r²SCAN predicts that cation–anion codoped Pca2₁ ZrO2 (V on 3.12% of cation sites, N on 1.56% of anion sites) (stress-free, one quasi-random Zr31VO63N cell) has a mean static relative permittivity at constant strain of 26.8, a static dielectric tensor component ε11 at fixed strain, with 1 along the long axis a of 22.1, a constant-strain static dielectric constant, b-axis component of 29.0 and a polar-axis (c) static dielectric constant, strain-clamped of 29.2. PBEsol predicts that PbTiO3 in its perovskite form ((110) film at +2% biaxial strain, space group P1, pseudocubic axes a ≤ b, single domain at 0 K and fixed strain) (remark: the same calculation in r2SCAN+rVV10 missed its lab check; the cell is polar, so this may be a frozen ferroelectric's response) has an average total (electronic + ionic) dielectric constant of 93.3, a static dielectric constant εs normal to the film plane of 72.0, a total (electronic + ionic) dielectric constant along a of 82.5, a static dielectric constant along b of 51.9 and a c-axis static dielectric constant of 146. PBEsol gives polar Pca2₁ ZrO2 with cation-site fractions of 6.25% Mg and 12.5% Nb (stress-free, one quasi-random Zr26Nb4Mg2O64 cell) a mean static relative permittivity at constant strain of 28.3, a static dielectric tensor component ε11 at fixed strain, with 1 along the long axis a of 24.1, a constant-strain static dielectric constant, b-axis component of 30.9 and a polar-axis (c) static dielectric constant, strain-clamped of 30.0. HSE06 gives monoclinic (P21/c) HfO2 where Y occupies 3.12% of the cation sites and F occupies 1.56% of the anion sites (stress-free, one quasi-random Hf31YO63F cell) a mean static relative permittivity at constant strain of 16.8, a lowest principal clamped static permittivity ε^S of 14.2, an intermediate principal low-frequency dielectric constant at constant strain, ionic plus electronic of 17.3 and a maximum principal static dielectric constant, strain-clamped of 18.9. PBEsol gives tetragonal (P42/nmc) Hf0.5Zr0.5O2 with La on 9.38% of the cation sites and V on 9.38% of the cation sites (stress-free, one quasi-random Hf13Zr13La3V3O64 cell) (remark: the same calculation in r2SCAN+rVV10 missed its lab check; the tetragonal cell is distorted, and is tetragonal only on average) a mean static relative permittivity at constant strain of 36.4, a lowest principal clamped static permittivity ε^S of 26.2, an intermediate principal low-frequency dielectric constant at constant strain, ionic plus electronic of 37.8 and a maximum principal static dielectric constant, strain-clamped of 45.1. r²SCAN+rVV10 with PBEsol's Born charges and ε∞ gives perovskite BaZrO3 with 1 In for Zr and 1 F for O in 8 formula units (lowest arrangement found, stress-free, space group Pm, pseudocubic axes a ≤ b ≤ c, single domain at 0 K and fixed strain) (remark: this method missed its lab check; the cell is polar, so this may be a frozen ferroelectric's response; its symmetry isn't settled) an average total (electronic + ionic) dielectric constant of 40.4, a total (electronic + ionic) dielectric constant along a of 38.6, a static dielectric constant along b of 38.3 and a c-axis static dielectric constant of 44.4. r²SCAN+rVV10 with PBEsol's Born charges and ε∞ gives perovskite CaTiO3 with 2 Ca replaced by Bi and 2 Ti by Sc in a supercell of 8 formula units (one quasi-random cell, stress-free, space group P1, pseudocubic axes a ≤ b ≤ c, single domain at 0 K and fixed strain) (remark: this method missed its lab check; the perovskite cell's tilts and polarity may come from its cation order; the cell is polar, so this may be a frozen ferroelectric's response; r2SCAN+rVV10 overestimates undoped CaTiO3's permittivity) an average total (electronic + ionic) dielectric constant of 82.0, a total (electronic + ionic) dielectric constant along a of 101, a static dielectric constant along b of 62.6 and a c-axis static dielectric constant of 82.3. LDA gives Pr-doped tetragonal (P42/nmc) Hf0.5Zr0.5O2 with Pr on 12.5% of cation sites and compensating vacancies on 3.12% of O sites (stress-free, one quasi-random Hf14Zr14Pr4O62 cell) (remark: the same calculation in r2SCAN+rVV10 missed its lab check) a mean static relative permittivity at constant strain of 34.1, a lowest principal clamped static permittivity ε^S of 25.9, an intermediate principal low-frequency dielectric constant at constant strain, ionic plus electronic of 33.3 and a maximum principal static dielectric constant, strain-clamped of 43.1.